Q: What does r²SCAN+U give for monoclinic LiMnPaO5 (space group No. 15)?
A: The 3d orbital population per Mn atom (occupied states) is 4.8, the barycentre of the filled part of the Mn 3d band referenced to the valence band edge Ev is -3.86 eV, the 6d orbital population per Pa atom (occupied states) is 1.5, the barycentre of the filled part of the Pa 6d band referenced to the valence band edge Ev is -3.60 eV, the 5f orbital population per Pa atom (occupied states) is 1.5 and the barycentre of the filled part of the Pa 5f band referenced to the valence band edge Ev is -2.02 eV.